DFT results

Within DD-PBE0, substitutional F at the O site in a-InGaZnO with In:Ga:Zn = 5:1:3 (on a host O site, original nearest neighbours Zn (1.91 Å), Zn (1.98 Å), In (2.16 Å) and In (2.23 Å)) (remark: a learned potential made the glass; not checked against measurements; one site in one model) is found to have a (−1/+1) charge transition level below the CBM of -1.28 eV.

Within ωB97M-V//ωB97X-D3(BJ), the product complex of the gas-phase protolysis Ti(N(CH3)2)4 + NH3 → Ti(N(CH3)2)3(NH2) + HN(CH3)2 (in the singlet electronic state) (remark: not checked against measurements) is found to have a H_rel (298 K, separated reactants as zero) of -27.6 kJ mol⁻¹.

Within PW6B95-D3(BJ)//ωB97X-D3(BJ), the product complex of the gas-phase reaction Hf(N(CH3)2)3Cp + Si(OH)(NH2)3 → Hf(OSi(NH2)3)(N(CH3)2)2Cp + HN(CH3)2 (singlet; second reactant: a molecular model of a silanol on nitride; surface modeled: silicon nitride) (remark: not checked against measurements) is found to have a H_rel (298 K, separated reactants as zero) of -144.5 kJ mol⁻¹.

the dissociative (e,2e) ionization of gas-phase GeCl(OH)3 to OH⁺ and neutral GeCl(OH)2 was studied in B2GP-PLYP-D3(BJ)//ωB97X-D3(BJ) (remark: not checked against measurements), where its thermodynamic threshold energy at 0 K equals 17.28 eV.

Within LC-ωPBE-D3(BJ)/SMD//B3LYP-D4 with no outer waters, the aqueous conversion of [RuO2(H2O)4]²⁺ (octahedral, triplet) to [RuO(OH)2(H2O)3]²⁺ (octahedral, singlet) (stoichiometry completed with H₂O(l)) (remark: not checked against measurements) is found to have a ΔG° at 25 °C of 30.6 kJ mol⁻¹.

Within HSE06, interstitial O near the interface of amorphous SiO2 on amorphous InGaZnO4 (1.6 Å into the amorphous SiO2 from interface 2, bonded to 2 O at charge +2, bonded to 2 Si at charge -2) (remark: one site in one model; the defect moves or rebonds away from this site) is found to have a net spin magnetic moment in charge state -1 of 1 Bohr magnetons, a shortest interatomic distance from the O atom to a bonded neighbour, Si, charge state -1 of 1.596 angstrom, an intrinsic atomic orbital (IAO) partial charge of O in charge state -1 of -0.91 e and a largest Hirshfeld-projected spin on any one atom, an O atom, charge state -1 of 0.54 Bohr magnetons.

One He atom captured by the Ti monovacancy in TiN (#225) (He coordinated by 6 N) was studied in r2SCAN, where its net Bader charge of helium equals -0.06 e and its QTAIM atomic basin volume of He equals 4.8 Å^3.

Within r2SCAN, an In atom (neighbours O at 2.08, 2.09, 2.13, 2.14 and 2.18 Å; nearest metal Zn at 2.85 Å; 5.18 Å from the defect) at an O vacancy holding one H (charge 0; as H on metal; the missing O was bonded to 2 In and 1 Zn; nearest metals In at 2.3 Å, Zn at 2.5 Å, Zn at 2.6 Å, In at 2.7 Å and In at 2.8 Å) in amorphous ternary oxide containing indium and zinc in a mole ratio of 1 to 5 (remark: not checked against measurements; a learned potential made the glass; the structure isn't a minimum in HSE06; this method's Ga and In couplings were 30 to 70% too small in two measured radicals; the isotropic part lacks core polarization; this form is never the stable one in HSE06) is found to have an isotropic hyperfine constant A_iso of ¹¹⁵In of 79.5 MHz, an A_min(¹¹⁵In) (hyperfine principal value of smallest magnitude) of 75.1 MHz, a ¹¹⁵In hyperfine interaction along the principal axis of second-strongest coupling of 75.7 MHz and a principal ¹¹⁵In hyperfine coupling constant of greatest magnitude of 87.8 MHz.

A Zn atom (neighbours O at 1.89, 1.89 and 1.91 Å; H at 1.86 Å; nearest metal Zn at 3.04 Å; 1.86 Å from the defect) at an O vacancy holding two H (charge +1; as H2; the missing O was bonded to 2 In, 1 Ga and 1 Zn; nearest metals Zn at 2.3 Å, In at 2.3 Å, In at 2.5 Å, Ga at 2.5 Å and In at 3.3 Å) in amorphous In-Ga-Zn-O (In:Ga:Zn = 1:2:1) was studied in r2SCAN (remark: a learned potential made the glass; this form is never the stable one in HSE06), where its local s spin magnetization inside the PAW sphere equals 0.014 electrons, its p-electron spin moment of the atom within its PAW sphere equals 0.030 electrons and its local d spin magnetization in the PAW sphere equals 0.013 electrons.

Within PBEsol + Boltzmann transport with a constant mean free path, Sr3Rh8B6 (#69) (crystal structure from r²SCAN, cell edges a, b, c in order of increasing length) (remark: not checked against measurements) is found to have a transverse orbital magnetoresistance ratio averaged over three axes for field times mean free path of 100 T nm of 2.1 %, a transverse orbital magnetoresistance ratio averaged over three axes for field times mean free path of 1000 T nm of 61 %, a longitudinal Lorentz-force magnetoresistance Δρ/ρ0 (three-axis mean, B × mean free path = 100 T nm) of 0.64 % and a longitudinal Lorentz-force magnetoresistance Δρ/ρ0 (three-axis mean, B × mean free path = 1000 T nm) of 11 %.

Within r2SCAN, a Zn atom (bonded to 4 O; 2.42 Å from the defect) at interstitial H (charge -1; as a hydroxyl; nearest metals Zn at 2.4 Å, Ga at 2.4 Å, Zn at 2.4 Å, Zn at 2.7 Å and Zn at 2.7 Å) in amorphous Ga-Zn oxide (Ga:Zn = 1:2) (remark: not checked against measurements; a learned potential made the glass; metals trap two of the electrons, and in HSE06 such forms are almost never as stable as charge +1; without the cell's charged background, about 0.2 eV higher per unit of positive charge; with the core hole its sign may differ) is found to have an initial-state Zn 1s core-level binding energy shift relative to the Zn average in the defect-free film of 0.10 eV and a Zn 1s binding energy shift in the initial-state approximation, relative to the same atom without the defect of 0.09 eV.

the gas-phase ion-pair dissociation e⁻ + MnOF2 → MnF2⁺ + O⁻ + e⁻ was studied in ωB97M-V//ωB97X-D3(BJ) (remark: not checked against measurements; unsure, as CCSD(T) disagrees), where its thermodynamic threshold energy at 0 K equals 12.10 eV.